Crystal, Symmetry, System, Functional, Remark, Result
Nb2MnGa3, "R-3m, no. 166", -, r2SCAN + SOC, -, orbital moment μL of Mn for spins parallel to the a axis 0.026 Bohr magnetons; orbital contribution to the Nb magnetic moment with spins oriented along [0.50 1 0.07] -0.004 Bohr magnetons; orbital contribution to the Mn magnetic moment with spins oriented along [0.50 1 0.07] 0.023 Bohr magnetons
CaYPt2, P4/mmm, -, DFT-r2SCAN, -, Pt-site Vzz -1.62 ×10²¹ V/m²; EFG asymmetry parameter η at the Pt site 0.00
Pd12Pt3Al, "P4/mmm, no. 123", -, r2SCAN + SOC, -, MAE/V -0.67 MJ/m³; E_MAE -0.12 meV per magnetic atom
Sr2CaAg, P4mm, -, DFT-r2SCAN, -, Drude plasma frequency 2.84 eV; root mean square (RMS) electron velocity on the Fermi surface 5.10 ×10⁵ m/s; λ × ρ0 34.1 ×10⁻¹⁶ Ω m²; smallest principal plasma frequency 1.71 eV; Drude plasma energy (maximum over directions) 3.26 eV; figure of merit ρλ along the optimal transport axis 27.1 ×10⁻¹⁶ Ω m²
Li4GaCr3O8, "P2/m, no. 10", -, DFT-r2SCAN, -, TN 62 K; MFA critical temperature Tc 158 K; lowest spin-wave speed c_min 1.5 km s⁻¹
olivine Mg2GeO4, -, "Ge antisite on the Mg site (GeMg), Wyckoff 4c, x = 0.22, y = 0.25, z = 0.49, in the chemical potential limit that most favors the defect", r2SCAN with HSE06 band edges, further charges may be stable, formation energy with the Fermi level at midgap 0.31 eV
K2NaBP2, "C2/m, no. 12", for T = 300 K, r2SCAN+rVV10, -, percent of heat-carrying phonon scattering due to four-phonon processes 11; percentage contribution of tunneling to thermal conductivity 18
ZrTaIr2, "Pmma, no. 51", -, DFT-r2SCAN, -, Ir-site Vzz 14.3 ×10²¹ V/m²; EFG asymmetry parameter η at the Ir site 0.58; magnitude of the Ir quadrupole coupling constant 283 MHz; highest pure quadrupole resonance frequency of iridium 149 MHz
C14H18Br2HgN2, "P-1, no. 2", -, r2SCAN+rVV10, -, Hg-site Vzz -25.5 ×10²¹ V/m²; EFG asymmetry parameter η at the Hg site 0.48; magnitude of the Hg quadrupole coupling constant 239 MHz; highest pure quadrupole resonance frequency of mercury 124 MHz
CuCoZrS4, "Imma, no. 74", negative charge carriers (e⁻), HSE06 + SOC, -, maximum power factor divided by relaxation time at 300 K with a Seebeck coefficient magnitude of at least 100 μV/K 8.8 ×10¹⁰ W/(m K² s)
Ba2HfO4, "I4/mmm, no. 139", Ba antisite on the Hf site (BaHf), r2SCAN with HSE06 band edges, further charges may be stable, classical CC-diagram barrier to nonradiative electron trapping by a defect of charge -1 0.53 eV
MnIrSb6, C2/m, 193Ir Mössbauer spectrum, r2SCAN+rVV10, -, Ir quadrupole splitting -0.46 mm/s; Ir-site Vzz -2.72 ×10²¹ V/m²; EFG asymmetry parameter η at the Ir site 0.77
VI2Br, "Amm2, no. 38", -, r2SCAN + SOC, -, orbital contribution to the V magnetic moment with spins oriented along [0.02 1 −0.01] -0.012 Bohr magnetons; orbital contribution to the V magnetic moment with spins oriented along [1 −0.01 0] -0.010 Bohr magnetons
SnGeO4, "I41md, no. 109", "Al substitutional on Sn (AlSn), in the growth regime where the defect forms most readily", r2SCAN with HSE06 band edges, further charges may be stable, energy of formation for net charge 0 with the electron chemical potential at the VBM 1.71 eV
Mg3Nb6O11, "P-3m1, no. 164", "C substitutional on O (CO), Wyck. 3f, x/a = 0.5, y/b = 0, z/c = 0.5", r2SCAN with HSE06 band edges, further charges may be stable, E_CBM - E(-/2-) 0.13 eV
BaGa2Se4, "Cccm, no. 66", negative charge carriers (e⁻), r2SCAN + SOC, -, max. power factor/τ (T = 300 K) 3.3 ×10¹⁰ W/(m K² s); max. power factor/τ (T = 600 K) 10 ×10¹⁰ W/(m K² s); max. power factor/τ (T = 900 K) 19 ×10¹⁰ W/(m K² s)
CsCl-type MnRh, -, -, r2SCAN + SOC, -, MAE/V 0.60 MJ/m³; E_MAE 0.11 meV per magnetic atom
SnSe2/Bi2Te3 van der Waals heterostructure, -, -, r2SCAN+rVV10 with HSE06 band edges, -, CBO (top layer − the bottom layer) 0.182 eV
Na6HgTe4, "Imm2, no. 44", -, r2SCAN+rVV10, -, Hg-site Vzz 40.4 ×10²¹ V/m²; EFG asymmetry parameter η at the Hg site 0.45; magnitude of the Hg quadrupole coupling constant 378 MHz; highest pure quadrupole resonance frequency of mercury 195 MHz
3R-WSe2, -, "F substitutional on Se (FSe), 3a site at (0, 0, 0.25)", DFT-HSE06, -, E(+/0) - E_VBM 0.81 eV; E_CBM - E(+/0) 0.73 eV; E(0/-) - E_VBM 1.41 eV; E_CBM - E(0/-) 0.13 eV
K2P3, "Fmmm, no. 69", -, HSE06 + SOC, -, intrinsic Seebeck coefficient at 600 K 71 μV/K; intrinsic Seebeck coefficient at 900 K 173 μV/K
Nb2Co2Pd, "P4/mbm, no. 127", -, DFT-r2SCAN, "The state that began with all its spins parallel has moments of quite other sizes, and lies 15 meV per spin above this order in r2SCAN, which is far less than in the model. So its spins don't follow the model, and none of these values can be relied on", Weiss constant θ 4.8 K; energy span of the magnon dispersion 259 meV; spin-wave velocity along the fastest direction 73 km s⁻¹
R-3m GeSb2Te4(0001) with an I41/amd YSi2(103) overlayer, -, -, r2SCAN+rVV10 with HSE06 band edges, this method failed a lab check: a barrier's change between two metals on one substrate, n-type Schottky barrier height -0.09 eV; p-type Schottky barrier height 0.22 eV
SrMn(AsO4)2, "C2/m, no. 12", -, r2SCAN + SOC, -, orbital contribution to the Mn magnetic moment with spins oriented along [−0.67 0.15 1] -0.016 Bohr magnetons; orbital contribution to the Mn magnetic moment with spins oriented along [1 −0.47 0.85] -0.016 Bohr magnetons